Simulation summary

Formula; Space group; Functional; Result
AlW₂Si₃; P4mm; r2SCAN meta-GGA; "width of the photon-energy interval showing hyperbolic behaviour 0.00 eV; CIE 1976 a,b chroma 3; L* 70.4; colour coordinate a* -1; b* component in CIE L*a*b* color space -3; second-largest principal plasma energy ħω_p as a fraction of the largest 1"
Ni5Si; Cmmm; r2SCAN meta-GGA; "width of the photon-energy interval showing hyperbolic behaviour 0.00 eV; CIE 1976 a,b chroma 1; L* 84; colour coordinate a* 0.00; b* component in CIE L*a*b* color space 1; minimum plasma energy over polarizations 4.45 eV"
TlMgNa₂; P6₃/mmc; r2SCAN meta-GGA; "width of the photon-energy interval showing hyperbolic behaviour 0.00 eV; CIE 1976 a,b chroma 1; L* 80.6; colour coordinate a* -1; b* component in CIE L*a*b* color space 0.0; minimum plasma energy over polarizations 3.22 eV"
CuZr₂Mg; P4mm; r2SCAN meta-GGA; "width of the photon-energy interval showing hyperbolic behaviour 0.00 eV; CIE 1976 a,b chroma 2; L* 82.5; colour coordinate a* 1; b* component in CIE L*a*b* color space 2; minimum plasma energy over polarizations 3.63 eV"
TaHf₄N₄; I4/m; r²SCAN+rVV10; "width of the photon-energy interval showing hyperbolic behaviour 0.00 eV; CIE 1976 a,b chroma 5; L* 82; colour coordinate a* -2; b* component in CIE L*a*b* color space 5; minimum plasma energy over polarizations 2.90 eV"
FeCr₄Hf₉; P6₃/mmc; r2SCAN meta-GGA; "width of the photon-energy interval showing hyperbolic behaviour 0.00 eV; CIE 1976 a,b chroma 4; L* 79; colour coordinate a* 0.00; b* component in CIE L*a*b* color space 4; minimum plasma energy over polarizations 1.44 eV"
Ta3AlC2; P63/mmc; r2SCAN meta-GGA; "width of the photon-energy interval showing hyperbolic behaviour 0.00 eV; CIE 1976 a,b chroma 5; L* 82; colour coordinate a* -4; b* component in CIE L*a*b* color space 3; minimum plasma energy over polarizations 1.59 eV"
ZnLa₃Si₃; Cmcm; r2SCAN meta-GGA; "width of the photon-energy interval showing hyperbolic behaviour 0.00 eV; CIE 1976 a,b chroma 1; L* 76.8; colour coordinate a* 0.00; b* component in CIE L*a*b* color space 1; minimum plasma energy over polarizations 1.58 eV"
Mo5Ge3; I4/mcm; r2SCAN meta-GGA; "width of the photon-energy interval showing hyperbolic behaviour 0.00 eV; CIE 1976 a,b chroma 1; L* 80; colour coordinate a* -1; b* component in CIE L*a*b* color space -1; minimum plasma energy over polarizations 3.03 eV"
Zr₂Se₃; C2/m; r2SCAN meta-GGA; "width of the photon-energy interval showing hyperbolic behaviour 0.00 eV; CIE 1976 a,b chroma 8; L* 55; colour coordinate a* 8; b* component in CIE L*a*b* color space -3; minimum plasma energy over polarizations 2.97 eV"
MnP-type NiSi; Pnma; r2SCAN meta-GGA; "width of the photon-energy interval showing hyperbolic behaviour 0.00 eV; CIE 1976 a,b chroma 5; L* 77; colour coordinate a* -4; b* component in CIE L*a*b* color space 4; minimum plasma energy over polarizations 4.95 eV"
SnPd₅Te₂; Pbam; r2SCAN meta-GGA; "width of the photon-energy interval showing hyperbolic behaviour 0.00 eV; CIE 1976 a,b chroma 9; L* 80; colour coordinate a* 2; b* component in CIE L*a*b* color space 9; minimum plasma energy over polarizations 3.42 eV"
Ni₄Nb; Imma; r2SCAN meta-GGA; "width of the photon-energy interval showing hyperbolic behaviour 0.00 eV; CIE 1976 a,b chroma 2; L* 85; colour coordinate a* -2; b* component in CIE L*a*b* color space 2; minimum plasma energy over polarizations 1.54 eV"
Bi₂Zr₃Sb; Cmcm; r²SCAN+rVV10; "width of the photon-energy interval showing hyperbolic behaviour 0.00 eV; CIE 1976 a,b chroma 3; L* 76; colour coordinate a* 0.00; b* component in CIE L*a*b* color space 3; minimum plasma energy over polarizations 2.18 eV"
Fe13Ge2; P-1; r2SCAN meta-GGA; "width of the photon-energy interval showing hyperbolic behaviour 0.00 eV; CIE 1976 a,b chroma 4; L* 78; colour coordinate a* 1; b* component in CIE L*a*b* color space 3; minimum plasma energy over polarizations 3.97 eV"
TbAu2Si2; I4/mmm; r2SCAN meta-GGA; "width of the photon-energy interval showing hyperbolic behaviour 0.00 eV; CIE 1976 a,b chroma 1; L* 75.5; colour coordinate a* -1; b* component in CIE L*a*b* color space -1; minimum plasma energy over polarizations 5.07 eV"
hexagonal Pd₂Ge; P6̄2m; r²SCAN+rVV10; "width of the photon-energy interval showing hyperbolic behaviour 0.00 eV; CIE 1976 a,b chroma 5; L* 80; colour coordinate a* -5; b* component in CIE L*a*b* color space 2; minimum plasma energy over polarizations 4.54 eV"
ZnNi₃La₂Si₄; P4̄m2; r2SCAN meta-GGA; "width of the photon-energy interval showing hyperbolic behaviour 0.00 eV; CIE 1976 a,b chroma 3; L* 72; colour coordinate a* 3; b* component in CIE L*a*b* color space -1; minimum plasma energy over polarizations 2.77 eV"
Zr3Mn4Ge4; Immm; r2SCAN meta-GGA; "width of the photon-energy interval showing hyperbolic behaviour 0.00 eV; CIE 1976 a,b chroma 2; L* 74; colour coordinate a* 2; b* component in CIE L*a*b* color space 1; minimum plasma energy over polarizations 0.80 eV"
Ga₂La; P6/mmm; r2SCAN meta-GGA; "width of the photon-energy interval showing hyperbolic behaviour 0.00 eV; CIE 1976 a,b chroma 4; L* 71.7; colour coordinate a* 2; b* component in CIE L*a*b* color space -4; minimum plasma energy over polarizations 3.31 eV"
pyrite-type palladium diselenide; -; r2SCAN meta-GGA; "width of the photon-energy interval showing hyperbolic behaviour 0.00 eV; minimum plasma energy over polarizations 3.42 eV; second-largest principal plasma energy ħω_p as a fraction of the largest 1"
Sc₅SiS₄; I4/m; r2SCAN meta-GGA; "width of the photon-energy interval showing hyperbolic behaviour 0.00 eV; CIE 1976 a,b chroma 7; L* 62.8; colour coordinate a* -6; b* component in CIE L*a*b* color space -3; minimum plasma energy over polarizations 4.54 eV"
CrVB₄; P6/mmm; r2SCAN meta-GGA; "width of the photon-energy interval showing hyperbolic behaviour 0.00 eV; CIE 1976 a,b chroma 5; L* 78; colour coordinate a* 4; b* component in CIE L*a*b* color space 4; minimum plasma energy over polarizations 3.10 eV"
Ga₂Ir₃Ac; P6/mmm; r2SCAN meta-GGA; "width of the photon-energy interval showing hyperbolic behaviour 0.00 eV; CIE 1976 a,b chroma 2; L* 80; colour coordinate a* 2; b* component in CIE L*a*b* color space 0.0; minimum plasma energy over polarizations 3.58 eV"
Sn₄Zr₅; P6₃/mcm; r2SCAN meta-GGA; "width of the photon-energy interval showing hyperbolic behaviour 0.00 eV; CIE 1976 a,b chroma 5; L* 74; colour coordinate a* 4; b* component in CIE L*a*b* color space 2; minimum plasma energy over polarizations 2.31 eV"
Ba3Al5; P63/mmc; r2SCAN meta-GGA; "width of the photon-energy interval showing hyperbolic behaviour 0.00 eV; CIE 1976 a,b chroma 2; L* 77; colour coordinate a* 2; b* component in CIE L*a*b* color space -2; minimum plasma energy over polarizations 2.36 eV"
La2Ni5Cu12; R-3m; r2SCAN meta-GGA; "width of the photon-energy interval showing hyperbolic behaviour 0.00 eV; CIE 1976 a,b chroma 1; L* 82.6; colour coordinate a* 0.00; b* component in CIE L*a*b* color space 1; minimum plasma energy over polarizations 2.95 eV"
Cu₅As; Cmmm; r²SCAN+rVV10; "width of the photon-energy interval showing hyperbolic behaviour 0.00 eV; CIE 1976 a,b chroma 4; L* 79; colour coordinate a* 2; b* component in CIE L*a*b* color space 3; minimum plasma energy over polarizations 6.43 eV"
PtSc₄Ge₃; Pmm2; r2SCAN meta-GGA; "width of the photon-energy interval showing hyperbolic behaviour 0.00 eV; CIE 1976 a,b chroma 6; L* 74; colour coordinate a* 4; b* component in CIE L*a*b* color space 5; minimum plasma energy over polarizations 1.85 eV"
In₂IrLa₅; Pbam; r2SCAN meta-GGA; "width of the photon-energy interval showing hyperbolic behaviour 0.00 eV; CIE 1976 a,b chroma 9; L* 78; colour coordinate a* -2; b* component in CIE L*a*b* color space 9; minimum plasma energy over polarizations 2.03 eV"
InY₂; P6₃/mmc; r²SCAN+rVV10; "width of the photon-energy interval showing hyperbolic behaviour 0.00 eV; CIE 1976 a,b chroma 4; L* 74; colour coordinate a* 2; b* component in CIE L*a*b* color space 3; minimum plasma energy over polarizations 0.83 eV"
Ga₆Cu₃Ca₂; P6̄2m; r2SCAN meta-GGA; "width of the photon-energy interval showing hyperbolic behaviour 0.00 eV; CIE 1976 a,b chroma 5; L* 82; colour coordinate a* 0.00; b* component in CIE L*a*b* color space 5; minimum plasma energy over polarizations 3.35 eV"